r2SCAN run on W in Im-3m, Al-O pair (Al on W's site and interstitial O), 108-site supercell, 4.28 Å apart, sharing 1 host neighbour, O beside 4 W finished: change in total relaxation volume on association of the two defects = 0.0 Å^3, maximum host-atom displacement = 0.21 Å, partial charge on aluminum from Bader analysis = 1.59 e, shortest Al-W interatomic distance = 2.77 Å, displacement of Al from the ideal lattice site = 0.00 Å, partial charge on oxygen from Bader analysis = -1.27 e
r2SCAN run on ruthenium aluminide in Pm-3m, interstitial O paired with Si substituting for Al, CsCl structure type, 108 lattice sites, pair separation 4.46 Å, no common host nearest neighbours, O with 2 Al and 2 Ru nearest neighbours finished: change in total relaxation volume on association of the two defects = 0.0 Å^3, maximum host-atom displacement = 0.32 Å, partial charge on silicon from Bader analysis = 0.63 e, shortest Si-Ru interatomic distance = 2.51 Å, displacement of Si from the ideal lattice site = 0.02 Å, partial charge on oxygen from Bader analysis = -1.42 e
r2SCAN run on Ru in P63/mmc, Mo-O pair (Mo on Ru's site and interstitial O), 96-site supercell, 1.92 Å apart, sharing no host neighbours, O beside 3 Ru finished: change in total relaxation volume on association of the two defects = -0.2 Å^3, maximum host-atom displacement = 0.38 Å, partial charge on molybdenum from Bader analysis = 1.03 e, shortest Mo-Ru interatomic distance = 2.53 Å, displacement of Mo from the ideal lattice site = 0.23 Å, partial charge on oxygen from Bader analysis = -1.02 e
r2SCAN run on Mo in Im-3m, Ru-S pair (Ru on Mo's site and S on Mo's site), 108-site supercell, 3.00 Å apart, on lattice sites 2.73 Å apart, sharing no host neighbours finished: change in total relaxation volume on association of the two defects = 0.0 Å^3, maximum host-atom displacement = 0.05 Å, partial charge on ruthenium from Bader analysis = -0.76 e, shortest Ru-Mo interatomic distance = 2.67 Å, displacement of Ru from the ideal lattice site = 0.04 Å, partial charge on sulfur from Bader analysis = -1.02 e
r2SCAN run on Rh in Fm-3m, C-O pair (interstitial C and interstitial O), 108-site supercell, 3.33 Å apart, sharing 1 host neighbour, C beside 6 Rh, O beside 4 Rh finished: change in total relaxation volume on association of the two defects = 0.3 Å^3, maximum host-atom displacement = 0.29 Å, partial charge on carbon from Bader analysis = -0.55 e, shortest C-Rh interatomic distance = 1.94 Å, partial charge on oxygen from Bader analysis = -0.85 e, shortest O-Rh interatomic distance = 1.90 Å
r2SCAN run on cobalt in Fm-3m, interstitial C paired with Cu substituting for Co, cell with 108 lattice sites, defect–defect distance 1.93 Å, 4 bridging host atoms, C 5-fold coordinated to Co finished: change in total relaxation volume on association of the two defects = 1.1 Å^3, maximum host-atom displacement = 0.14 Å, partial charge on copper from Bader analysis = 0.03 e, shortest Cu-Co interatomic distance = 2.45 Å, displacement of Cu from the ideal lattice site = 0.11 Å, partial charge on carbon from Bader analysis = -0.94 e
r2SCAN run on Cu in Fm-3m, Mg-Mg pair (Mg on Cu's site), 108-site supercell, 4.39 Å apart, on lattice sites 4.37 Å apart, sharing 2 host neighbours finished: change in total relaxation volume on association of the two defects = 1.0 Å^3, maximum host-atom displacement = 0.07 Å, partial charge on magnesium from Bader analysis = 1.53 e, shortest Mg-Cu interatomic distance = 2.57 Å, displacement of Mg from the ideal lattice site = 0.01 Å
r2SCAN run on nickel monosilicide in Pnma, F-O pair (F off-centre on a vacant Si site and O off-centre on a vacant Ni site), MnP type structure, 96-site supercell, 2.47 Å apart, on lattice sites 2.26 Å apart, sharing no host neighbours, F beside 2 Ni, O beside 3 Si finished: change in total relaxation volume on association of the two defects = -3.5 Å^3, maximum host-atom displacement = 0.22 Å, partial charge on fluorine from Bader analysis = -0.73 e, shortest F-Ni interatomic distance = 2.11 Å, displacement of F from the ideal lattice site = 0.69 Å, partial charge on oxygen from Bader analysis = -1.70 e